Computed values

orthorhombic GaBiO4 in Cmmm; MACE-MPA-0 (machine-learned potential); formation energy per atom -1.3 eV per atom
trigonal CsPbInCl6 in P312, under biaxial strain of -0.75% in the (0001) plane; DFT-r2SCAN; strain energy 0.367 meV/atom; avg. in-plane stress (+ = tension) -0.183 GPa